Simulation summary

Ce3Si2B12 (No. 65) by DFT-PBEsol -> log10 of the Kondo temperature T_K in K 2.4, empty-shell (4f⁰) fraction of cerium in the Kondo model 4 %, energy-averaged 4f-shell hybridization (−3 eV ≤ E − E_F ≤ 0) 97 meV
Ce2Ni3Si5 (No. 72) by DFT-PBEsol -> log10 of the Kondo temperature T_K in K 3.3, empty-shell (4f⁰) fraction of cerium in the Kondo model 30 %, energy-averaged 4f-shell hybridization (−3 eV ≤ E − E_F ≤ 0) 138 meV
CeHfCo4B4 (P4/mmm) by DFT-PBEsol -> log10 of the Kondo temperature T_K in K 3.7, empty-shell (4f⁰) fraction of cerium in the Kondo model 45 %, energy-averaged 4f-shell hybridization (−3 eV ≤ E − E_F ≤ 0) 144 meV
CePd2Al5 (No. 71) by DFT-PBEsol -> log10 of the Kondo temperature T_K in K 0.3, empty-shell (4f⁰) fraction of cerium in the Kondo model 1 %, energy-averaged 4f-shell hybridization (−3 eV ≤ E − E_F ≤ 0) 65 meV
CeRu5Al4 (No. 12) by DFT-PBEsol -> log10 of the Kondo temperature T_K in K 4.5, empty-shell (4f⁰) fraction of cerium in the Kondo model 47 %, energy-averaged 4f-shell hybridization (−3 eV ≤ E − E_F ≤ 0) 824 meV
CeFeSi (No. 129) by DFT-PBEsol -> log10 of the Kondo temperature T_K in K 3.5, empty-shell (4f⁰) fraction of cerium in the Kondo model 35 %, energy-averaged 4f-shell hybridization (−3 eV ≤ E − E_F ≤ 0) 137 meV
cerium disilicide (No. 141) by DFT-PBEsol -> log10 of the Kondo temperature T_K in K 3.0, empty-shell (4f⁰) fraction of cerium in the Kondo model 13 %, energy-averaged 4f-shell hybridization (−3 eV ≤ E − E_F ≤ 0) 96 meV
CeRe2SiC (No. 63) by DFT-PBEsol -> log10 of the Kondo temperature T_K in K 3.4, empty-shell (4f⁰) fraction of cerium in the Kondo model 33 %, energy-averaged 4f-shell hybridization (−3 eV ≤ E − E_F ≤ 0) 132 meV